According to PET-OMat-S (machine-learned potential), ordered Ti0.5Hf0.5Fe2 in F-43m, No. 216 has a lowest optical-branch frequency at the BZ center (negative for an imaginary mode) of 142.1 cm⁻¹.
At the GLLB-SC level, NaNbN2 in R-3m, No. 166 (+2% [1-100] uniaxial strain, lateral dimensions fixed) shows a theoretical energy band gap of 2.25 eV.
At the PBE level, AgInTeSe in I2_12_12_1, No. 24 shows a mean atomic volume of 31.9 Å3/atom.
At the PBE level, zinc-blende ZnO shows a bulk modulus B0 of 128 GPa. As measured, ZnO (wurtzite, P63mc) has a bulk modulus of 143 GPa.
According to r²SCAN, Ca3In in Fm-3m, No. 225 (-0.75% (111) biaxial strain) has a D(E) averaged from about 0.2 eV below to about 0.2 eV above EF of 0.658 states/eV per atom, an average electron speed at the Fermi level of 4.225 10⁵ m/s, a strain energy of 0.751 meV atom⁻¹ and an average in-plane stress (tensile positive) of -0.524 GPa.
According to PBE, InGa2AlO6 in R3, No. 146 (-3% strain applied along the [1-100] axis) has a strain energy of 7.759 meV atom⁻¹ and a tension-positive uniaxial stress of -7.784 GPa.
At the GW (G0W0 from PBE) level, half-Heusler titanium cobalt antimonide (+1.2% (111) biaxial strain) shows a theoretical direct gap Eg,dir of 1.915 eV.
According to vdW-DF-C09, TaWMo2N4 in P3m1, No. 156 (-0.5% strain applied along the [0001] axis) has a D(E) averaged from about 0.4 eV below to about 0.4 eV above EF of 0.405 states/eV per atom.
According to HSE06@PBE, a sheet of NaBiCl4 (+2% biaxial strain in its plane) has an electron affinity χ of 4.46 eV.
According to r²SCAN, rhombohedral perovskite GaLaO3 (remark: doubtful: it includes the strain energy of another functional's geometry) has an enthalpy of formation of -3.01 eV atom⁻¹.
According to LAK, ordered Sn0.125Ge0.875 in Amm2, No. 38 has a D(E) averaged from about 0.2 eV below to about 0.2 eV above EF of 0.008 states/eV per atom.
According to optB86b-vdW, an ultrathin sheet of Sn3PbO4 (in-plane uniaxial ε = -0.8%, ⊥ shortest lattice translation) has a theoretical direct gap Eg,dir of 2.823 eV.
At the PBEsol level, a sheet of MoSeTe (remark: doubtful) shows an electron affinity χ of 4.14 eV.
At the r²SCAN level, TaMo3Se8 in P-6m2 (-1.6% biaxial strain in the (0001) plane) (remark: doubtful) shows a D(E) averaged from about 0.4 eV below to about 0.4 eV above EF of 0.199 states/eV per atom.
At the LDA level, GaBNP in P-6m2 shows an electron effective mass of 0.20 mₑ.
According to LDA, HfMoCSi in R3m (on the lattice of TiMoCSi) has a theoretical energy band gap of 0.00 eV.